{"compound": "PdBr₂", "space_group": "P2₁/c, #14", "method": "r2SCAN+rVV10", "calculated band gap [eV]": 0.48}